Calculated properties

rVV10 predicts that a sheet of Sn2Mo2S5Se3 (Cm) (2 layers) (remark: doubtful) has an ionization potential of 5.4 eV.
rSCAN gives the (0001) rhombohedral YBiO3 surface (R-3) (9.8 Å film) an ionization potential of 6.5 eV.
DFT (PBEsol) gives the (110) monoclinic Mn2Ta2O7 surface (C2/m) (10.5 Å film) (remark: not the ground state) an ionization potential of 5.4 eV.
DFT (PBEsol) predicts that the (11-20) rhombohedral ordered Cd0.25Hg0.75Te surface (R3m) (6.9 Å film) has an ionization potential of 5.0 eV.
HISS+SOC predicts that the (100) tetragonal Pb3Sn2S4Se surface (I4mm) (6.2 Å film) (remark: doubtful: the cells may differ in a second way, such as a distortion that only some of them made, so their differences needn't come from the stated change) has an ionization potential of 4.7 eV.
r2SCAN meta-GGA gives a sheet of Bi3SbGa2Te9 (Cm) (2 layers) (remark: doubtful) an ionization potential of 5.1 eV.
r2SCAN meta-GGA predicts that the (100) tetragonal ordered Hg0.4Zn0.6S0.8Se0.2 surface (I-4m2) (7.9 Å film) has an ionization potential of 5.8 eV.
vdW-DF3-opt1 gives a (001) film of CsNaZnS2 (about 8 Å thick (on the ordered crystal's own axes), with Te for the outermost S) an ionization potential of 4.9 eV.
r2SCAN meta-GGA predicts that bromine incorporated on the chlorine sublattice in a sheet of TlOCl (1 in 8) (remark: doubtful) has an ionization potential of 7.7 eV.
DFT (PBEsol) predicts that the (11-20) surface of PdGaO2 (R-3m) (5.9 Å film) has an ionization potential of 5.0 eV.
WC gives a sheet of ordered In0.75Ga0.25Se0.75S0.25 (remark: doubtful) an ionization potential of 5.9 eV.
N12 gives the (11-20) rhombohedral CaHgI2 surface (R-3m) (6.6 Å film) an ionization potential of 5.6 eV.
DFT (PBEsol) predicts that a sheet of ScOCl has an ionization potential of 8.3 eV.
r2SCAN meta-GGA predicts that the (010) monoclinic FeTa2O6 surface (C2/m) (3.8 Å film) has an ionization potential of 4.1 eV.
rVV10 predicts that a sheet of PdSe6I2 (P-1) (4 layers) has an ionization potential of 5.5 eV.
PBEsol+D3(BJ) predicts that the (11-20) rhombohedral CsSrBr3 surface (R3c) (12.5 Å film) has an ionization potential of 6.3 eV.
DFT (PBEsol) predicts that a (001) film of CaSn2Te3 (about 13 Å thick ({110} on the underlying cubic axes), with Se for the outermost Te) has an ionization potential of 5.1 eV.
mBEEF predicts that the (100) tetragonal ordered In0.5Ga0.5As surface (P-4m2) (18.7 Å film) has an ionization potential of 5.2 eV.
DFT-LDA predicts that the (11-20) trigonal ordered Hg0.25Zn0.75S0.75Te0.25 surface (P3m1) (10.0 Å film) has an ionization potential of 5.5 eV.
DFT-LDA predicts that a sheet of rhombohedral NbS2H (R3m) (4 layers) (remark: doubtful) has an ionization potential of 6.3 eV.
DFT (PBEsol) gives the (10-10) trigonal CdZn2S3 surface (P31m) (5.8 Å film) an ionization potential of 6.0 eV.
PBE0@PBE gives a sheet of monoclinic In6TeS3Se2 (Cm) (1 layer) (remark: doubtful) an ionization potential of 6.7 eV.
rev-vdW-DF2 predicts that the (010) monoclinic ordered Ga0.5Al0.5N surface (Cm) (7.9 Å film) has an ionization potential of 5.9 eV.
r2SCAN meta-GGA gives the (010) surface of Mo2RuTe4 (P-1) (13.9 Å film) an ionization potential of 4.9 eV.
r2SCAN meta-GGA gives the (110) cubic LaNiBi surface (F-43m) (11.7 Å film) an ionization potential of 3.4 eV.
DFT (PBEsol) gives the (010) surface of RbNa2Bi (Pmmn) (10.8 Å film) an ionization potential of 2.8 eV.
r2SCAN meta-GGA predicts that the (100) tetragonal Sr2Ca2Bi2S surface (I4/mmm) (12.9 Å film) has an ionization potential of 3.1 eV.
HSE06 hybrid DFT predicts that the (001) orthorhombic KGaH2 surface (Cmcm) (9.0 Å film) has an ionization potential of 3.0 eV.
DFT-LDA predicts that a sheet of Hf3S4SeTe (Cm) (2 layers) (remark: doubtful) has an ionization potential of 5.4 eV.
r2SCAN+rVV10 gives the (110) monoclinic BaSrCrO4 surface (P2_1/m) (8.0 Å film) an ionization potential of 2.7 eV.
HSE06 hybrid DFT gives the (010) orthorhombic ordered Cd0.4Zn0.6S0.8Se0.2 surface (Imm2) (7.9 Å film) an ionization potential of 6.2 eV.
rVV10 predicts that a sheet of monoclinic Hf2Pt3S7Se3 (Cm) (2 layers) (remark: doubtful) has an ionization potential of 5.6 eV.